| Compound | Symmetry | Case | lab value | Theory | Remark | net magnetic moment μ [μB/atom] |
|---|---|---|---|---|---|---|
| Ti3Co5 | Im-3m | - | - | r2SCAN | - | 0.6 |
| LuNi₉Si₄ | I4/mcm, #140 | - | - | PBE | - | 0.0 |
| ScMn₅Sn₂C₂ | I4/mmm, #139 | - | - | r2SCAN | - | 1.8 |
| corundum vanadium trioxide | - | (0001) in-plane biaxial strain of +1.5% | - | LDA | - | 0.4 |
| MgMnSn₂H₆ | Amm2, #38 | - | - | PBEsol | - | 0.2 |
| copper(II) ferrite | Fd3̄m, #227 | - | saturation moment per atom = 0.186 μB (inverse spinel) | PBEsol | - | 0.4 |
| AuCrO₂ | R3̄m, #166 | - | - | PBEsol | not the ground state | 0.8 |
| Sr2HfMnO6 | P4/mmm | -1.2% biaxial strain in the (001) plane | - | RPBE | not the ground state | 0.3 |